First-principles data

With r²SCAN, we obtain for trigonal Ba1 O6 Pd1 Te1 (P312, #149) a density of 5.63 g/cm³, an energy relative to competing phases of -63 meV per atom and an E_coh of 4.34 eV atom⁻¹.
With r²SCAN, we obtain for orthorhombic Ag7 Cr8 Hf8 S32 Sn1 (Fmm2, #42) (remark: the magnetic order is undecided) a net spin moment of 0.44 μB per atom.
Calculations on tetragonal Ba1 Cu9 Ge4 (I4/mcm, #140) with PBEsol yield a net spin moment of 0.00 μB per atom.
With r²SCAN, we obtain for triclinic C16 Ta8 Tm7 V1 (P-1, #2) (remark: 4f moments left out) a net spin moment of 0.00 μB per atom.
With r2SCAN+U, we obtain for rhombohedral Mg1 Mn3 Ni1 O8 (R-3m, #166) an atomic volume of 10.8 Å3/atom.
Calculations on hexagonal Hf5 Sb3 Zn1 (P63/mcm, #193) with r²SCAN yield a bulk modulus B0 of 129 GPa.
Calculations on inverse spinel magnesium indate (Imma, #74) with HSE06 yield a calculated minimum direct energy gap of 2.97 eV and a calculated band gap including spin-orbit coupling of 2.97 eV.
Calculations on orthorhombic Cd3 S1 Se4 Zn2 (Imm2, #44) with DD-r2SCANH with spin-orbit coupling yield an excess of the smallest direct bandgap over the fundamental bandgap at the DD-r2SCANH level of 0.00 eV.
With r²SCAN, we obtain for the (0 0 1) surface plane of orthorhombic H4 Mg1 Nd1 Ni4 (Pmn21, #31) a γ_surf of 1.24 J/m².
With r²SCAN, we obtain for the (1 0 1) surface plane of tetragonal Ga1 Pt3 (P4/mbm, #127) a work function Φ of 5.17 eV.
With HSE06, we obtain for GaCr(BO3)2 (R-3) a calculated energy gap of 5.08 eV.
Calculations on cubic Al7 Ni16 Zr6 (Fm-3m, #225) with r²SCAN yield an atomic volume of 13.5 Å3/atom.